PBEsol+U gives ZnInGaSe3Te (space group P1) (P1 order with 50% unlike pairs) (remark: doubtful: it includes the strain energy of another functional's geometry) an energy relative to the P1 order with 100% unlike pairs of 11.04 meV/atom.